- a-InGaZnO4 (low density, 5.24 g/cc), Zn atom (bonded to 4 O; 3.46 Å from the defect) at an O vacancy (charge +2; the missing O was bonded to 1 In and 2 Ga; nearest metals Ga at 1.9 Å, Ga at 2.2 Å, In at 2.7 Å, Ga at 3.2 Å and Zn at 3.5 Å): LAK on r2SCAN geometries (remark: such values missed their lab check; a learned potential made the glass) electric quadrupole interaction constant C_Q(⁶⁷Zn) 23.1 MHz